amorphous Si₃N₄ surface with 4.3 NH₂ nm⁻² and 4.3 NH nm⁻², reaction RuO4 → RuO4* (in which the surface's Si-N bond parts) at a full inhibitor layer of benzotriazole (bound by benzotriazole + NH2* → C6H4N3* + NH3; 3.4 per nm²), 1.16 nm² surface unit cell by rev-vdW-DF2//r2SCAN+rVV10 (remark: not checked against measurements; a structure isn't fully relaxed; from a constrained structure, not a true saddle; its edge-sharing tetrahedra may be unusually reactive; one patch of a glass that a learned potential made; the slab has a lower form) → transition-state energy relative to the separated reactants 2.92 eV, surface reaction barrier starting from the adsorbed state 3.44 eV, TS energy on the inhibited surface relative to that on the uninhibited surface, each at its best site 2.59 eV
bare Cu(111) slab, reaction [C5H4N]* + Hf(MeCp)2Me(OMe) → Me* + [C5H4N]Hf(MeCp)2(OMe)* (Hf(MeCp)2Me(OMe) = methoxo(methyl)bis(methylcyclopentadienyl)hafnium) at a full inhibitor layer of pyridine (bound by pyridine → C5H4N* + ½ H2; 4.7 per nm²), 1.48 nm² surface unit cell by r2SCAN+rVV10 (remark: not checked against measurements; from a constrained structure, not a true saddle) → transition-state energy relative to the separated reactants 5.23 eV, surface reaction barrier starting from the adsorbed state 5.95 eV
glassy Ta₂O₅, reaction Ta-O + H2 → Ta-H + H-O of one molecule with one Ta-O bond, 3 typical bonds, averaged by PBE0-D3(BJ) on r2SCAN+rVV10 geometries (remark: barely checked against measurements; a learned potential made the glass; probably about 0.2 eV too low, to judge by coupled cluster on molecules; the search is unsure in glasses with a metal; reducing the cations instead may be far more favourable; at some sites the attacked bond doesn't fully break; the search may have missed a lower form; at some sites a higher saddle may lie on the way) → barrier height ΔE‡ relative to the infinitely separated molecule and glass 1.80 eV
a-HfO₂ (6.7 OH/nm²), reaction [C4H9S]* + Hf(NMe2)4 → NMe2* + [C4H9S]Hf(NMe2)3 (Hf(NMe2)4 = tetrakis(dimethylamido)hafnium) at a full inhibitor layer of butanethiol (bound by BuSH + OH* → C4H9S* + H2O; 3.3 per nm²), less one molecule per cell,, 1.19 nm² surface unit cell by HSE06-D3(BJ)//r2SCAN+rVV10 (remark: not checked against measurements; from a constrained structure, not a true saddle; one patch of a glass that a learned potential made; the products lie above the transition state; the top may be a constrained point on the way into the layer) → transition-state energy relative to the separated reactants -0.43 eV
bare Ru(0001) slab, reaction Ru(tmm)(CO)3 → Ru(tmm)(CO)3* (between the inhibitors; Ru(tmm)(CO)3 = tricarbonyl(trimethylenemethane)ruthenium) at a full inhibitor layer of isopropanol (bound by iPrOH → C3H7O* + ½ H2; 3.8 per nm²), 1.57 nm² surface unit cell by optB88-vdW//r2SCAN+rVV10 (remark: not checked against measurements; the top may be a constrained point on the way into the layer) → transition-state energy relative to the separated reactants 0.87 eV, surface reaction barrier starting from the adsorbed state 1.47 eV
a-SiO₂ (4.1 OH/nm²), reaction O-[C5H13O2Si]* + HfCl4 → O-HfCl3* + [C5H13O2Si]Cl at a full inhibitor layer of trimethoxy(propyl)silane (bound by Si(nPr)(OMe)3 + H* → SiC5H13O2* + CH4O; 2.8 per nm²), 1.45 nm² surface unit cell by optB88-vdW//r2SCAN+rVV10 (remark: not checked against measurements; one patch of a glass that a learned potential made; the slab has a lower form) → transition-state energy relative to the separated reactants 1.75 eV, surface reaction barrier starting from the adsorbed state 2.76 eV, reaction energy from the separated reactants to the separated products 0.05 eV
bare Mo(110) slab, reaction [C6H17N2Si]* + Mo(MeCp)(CO)2(NO) → [C6H17N2Si]Mo(MeCp)(CO)(NO)* + CO (Mo(MeCp)(CO)2(NO) = dicarbonyl(methylcyclopentadienyl)(nitrosyl)molybdenum) at a full inhibitor layer of bis(dimethylamino)dimethylsilane (bound by SiMe2(NMe2)2 → SiC6H17N2* + ½ H2; 2.0 per nm²), 1.54 nm² surface unit cell by optB88-vdW//r2SCAN+rVV10 (remark: not checked against measurements; an unconfirmed saddle) → transition-state energy relative to the separated reactants 1.43 eV, surface reaction barrier starting from the adsorbed state 2.29 eV
amorphous organosilicate dielectric (SiCOH) containing one -CH3 group per silicon atom (simulated as Si₂₂C₂₂O₃₃H₆₆), reaction Si-O + HBr → Si-Br + H-O of one molecule with one Si-O bond, lowest identified by screening such bonds by PBE0-D3(BJ) on r2SCAN+rVV10 geometries (remark: barely checked against measurements; the glass is a bond-switching model; probably about 0.2 eV too low, to judge by coupled cluster on molecules) → barrier height ΔE‡ relative to the infinitely separated molecule and glass 0.72 eV
bare TiN(100), reaction RuO4 → RuO4* (between the inhibitors) at a full inhibitor layer of benzotriazole (bound by benzotriazole → C6H4N3* + ½ H2; 5.0 per nm²), less one molecule per cell,, 1.78 nm² cell by r2SCAN+rVV10 (remark: not checked against measurements; the top may be a constrained point on the way into the layer) → transition-state energy relative to the separated reactants 0.15 eV
Cu₂O(100) with a bridging OH density of 5.6 nm⁻², as a model of the native oxide on Cu, reaction O-[C4H12NSi]* + Hf(NMe2)4 → O-Hf(NMe2)3* + [C4H12NSi]NMe2 (Hf(NMe2)4 = tetrakis(dimethylamido)hafnium) at a full inhibitor layer of bis(dimethylamino)dimethylsilane (bound by SiMe2(NMe2)2 + H* → SiC4H12N* + C2H7N; 1.4 per nm²), less one molecule per cell,, 1.43 nm² surface unit cell by rev-vdW-DF2//r2SCAN+rVV10 (remark: not checked against measurements) → transition-state energy relative to the separated reactants 0.58 eV, surface reaction barrier starting from the adsorbed state 1.79 eV, reaction energy from the separated reactants to the adsorbed products 0.26 eV, reaction energy from the separated reactants to the separated products -0.44 eV
a-Al₂O₃ (7.2 OH/nm²), reaction O-H* + HfCl4 → O-HfCl3* + HCl, 1.11 nm² surface unit cell by HSE06-D3(BJ)//r2SCAN+rVV10 (remark: r2SCAN+rVV10 missed its lab check on barriers; one patch of a glass that a learned potential made; other bonds change too; the saddle may be that of another motion; the slab has a lower form) → transition-state energy relative to the separated reactants -1.88 eV
CH₂-bridged OSG (SiCOH) with CH₂ at 25% of the bridging sites (modeled as Si₃₂C₁₆O₄₈H₃₂), reaction Si-O + HF → Si-F + H-O of one molecule with one Si-O bond, scissile bond of 1.62 Å chosen to give a low-energy transition structure, attacked Si center bearing 3 O and 1 C, departing O 2-fold coordinated by Si with a bond angle of 127° by rev-vdW-DF2 on r2SCAN+rVV10 geometries (remark: barely checked against measurements; the glass is a bond-switching model; probably about 0.2 eV too low, to judge by coupled cluster on molecules; the attacked bond doesn't fully break) → barrier height ΔE‡ relative to the infinitely separated molecule and glass 0.46 eV, activation energy Ea from the lowest-energy pre-reaction state at the bond 1.00 eV
bare Co(0001) slab, reaction Hf(NMe2)4 → C8H23HfN4* + H* (by C-H scission; Hf(NMe2)4 = tetrakis(dimethylamido)hafnium) at a full inhibitor layer of 3-hexyne (bound by hexyne → C6H9* + ½ H2; 3.4 per nm²), 1.47 nm² surface unit cell by rev-vdW-DF2//r2SCAN+rVV10 (remark: not checked against measurements; a higher saddle may lie on the way) → transition-state energy relative to the separated reactants 1.59 eV, surface reaction barrier starting from the adsorbed state 2.25 eV
amorphous TiO2 with 4.1 OH per nm², reaction [C5H13O2Si]* + Ru(tmm)(CO)3 → [C5H13O2Si]Ru(tmm)(CO)2* + CO (Ru(tmm)(CO)3 = tricarbonyl(trimethylenemethane)ruthenium) at a full inhibitor layer of trimethoxy(propyl)silane (bound by Si(nPr)(OMe)3 + H* → SiC5H13O2* + CH4O; 2.0 per nm²), 1.46 nm² cell by HSE06-D3(BJ)//r2SCAN+rVV10 (remark: not checked against measurements; an unconfirmed saddle; one patch of a glass that a learned potential made) → transition-state energy relative to the separated reactants 1.07 eV, surface reaction barrier starting from the adsorbed state 1.77 eV
Si(100)-(2×1), with one H on each dimer atom, reaction Si-H* + Ru(tmm)(CO)3 → Si-Ru(CO)3(tmm·H)* (Ru(tmm)(CO)3 = tricarbonyl(trimethylenemethane)ruthenium) at a full inhibitor layer of butylphosphonic acid (bound by BuPO3H2 + H* → PC4H10O3* + H2; 5.1 per nm²), less one molecule per cell,, 1.18 nm² cell by HSE06-D3(BJ)//r2SCAN+rVV10 (remark: not checked against measurements; a surface atom is drawn up, over an unknown barrier; from a constrained structure, not a true saddle; other bonds change too) → transition-state energy relative to the separated reactants 5.79 eV, surface reaction barrier starting from the adsorbed state 6.33 eV, TS energy on the inhibited surface relative to that on the uninhibited surface, each at its best site 4.69 eV
hydroxylated (-111) surface of monoclinic ZrO₂, with 4.5 bridging OH groups per nm², reaction O-H* + MoO2Cl2 → O-MoO2Cl* + HCl at a full inhibitor layer of acetic acid (bound by AcOH + OH* → C2H3O2* + H2O; 4.5 per nm²), less one molecule per cell,, 1.33 nm² surface unit cell by rev-vdW-DF2//r2SCAN+rVV10 (remark: not checked against measurements) → transition-state energy relative to the separated reactants -0.47 eV, surface reaction barrier starting from the adsorbed state 1.19 eV, TS energy on the inhibited surface relative to that on the uninhibited surface, each at its best site 1.25 eV, reaction energy from the separated reactants to the separated products -0.62 eV
amorphous Al2SiO5, reaction Si-O + NH3 → Si-NH2 + H-O of one molecule with one Si-O bond, at one 1.6 Å bond picked for a low product, with the attacked Si bonded to 4 O, and the leaving O to 1 Si and 1 Al at an angle of 156° to the bond by rev-vdW-DF2 on r2SCAN+rVV10 geometries (remark: barely checked against measurements; a learned potential made the glass; other bonds change too; probably about 0.2 eV too low, to judge by coupled cluster on molecules; the search is unsure in glasses with a metal; the highest of 3 saddles; a higher saddle may lie on the way) → barrier height ΔE‡ relative to the infinitely separated molecule and glass 0.96 eV
a-Si:H with 10 at.% H (H₁₂Si₁₀₈ model), reaction Si-Si + NH3 → Si-NH2 + H-Si of one molecule with one Si-Si bond, at one representative 2.36 Å bond, attacked Si coordinated to 4 Si, leaving Si coordinated to 4 Si at 88°, 102° and 111° to that bond by r2SCAN+rVV10 (remark: barely checked against measurements; a learned potential made the glass; other bonds change too; some cells of the glass have a lower form; probably about 0.2 eV too low, to judge by coupled cluster on molecules; a higher saddle may lie on the way) → barrier height ΔE‡ relative to the infinitely separated molecule and glass 3.32 eV
bare W(110) slab, reaction MoCl5 → MoCl4* + Cl* at a full inhibitor layer of pyrrole (bound by pyrrole → C4H4N* + ½ H2; 4.7 per nm²), 1.48 nm² surface unit cell by optB88-vdW//r2SCAN+rVV10 (remark: not checked against measurements; from a constrained structure, not a true saddle; the top may be a constrained point on the way into the layer) → transition-state energy relative to the separated reactants -0.38 eV, TS energy on the inhibited surface relative to that on the uninhibited surface, each at its best site 5.61 eV
a-WO₃ with 4.1 OH/nm² (W native oxide model), reaction O-[C3H9Si]* + MoO2Cl2 → O-MoOCl2(O[C3H9Si])* at a full inhibitor layer of (dimethylamino)trimethylsilane (bound by SiMe3(NMe2) + H* → SiC3H9* + C2H7N; 2.7 per nm²), less one molecule per cell,, 1.46 nm² surface unit cell by r2SCAN+rVV10 (remark: not checked against measurements; one patch of a glass that a learned potential made) → transition-state energy relative to the separated reactants 0.70 eV, surface reaction barrier starting from the adsorbed state 1.45 eV, reaction energy from the separated reactants to the adsorbed products -0.81 eV
borophosphosilicate glass with three B and two P to 14 Si (modelled as Si28B6P4O75), reaction B-O + HF → B-F + H-O of one molecule with one B-O bond, at one 1.37 Å bond picked for a low transition state, with the attacked B bonded to 3 O, and the leaving O to 1 B and 1 Si at an angle of 127° to the bond by rev-vdW-DF2 on r2SCAN+rVV10 geometries (remark: barely checked against measurements; the glass is a bond-switching model; probably about 0.2 eV too low, to judge by coupled cluster on molecules) → barrier height ΔE‡ relative to the infinitely separated molecule and glass 0.58 eV, activation energy Ea from the lowest-energy pre-reaction state at the bond 0.97 eV
amorphous silicon nitride with 20 at.% incorporated H (SiN:H, simulated as Si₄₄N₆₂H₂₆), reaction Si-H + NH3 → Si-NH2 + H2 of one molecule with one Si-H bond, single 1.48 Å bond chosen as typical, d(Si–H) = 1.48 Å and d(Si–N) = 1.73, 1.74, 1.81 Å at the attacked Si, leaving H coordinated to 1 Si by rev-vdW-DF2 on r2SCAN+rVV10 geometries (remark: barely checked against measurements; the glass is a bond-switching model; probably about 0.2 eV too low, to judge by coupled cluster on molecules; includes a lasting rearrangement of the glass) → barrier height ΔE‡ relative to the infinitely separated molecule and glass 1.78 eV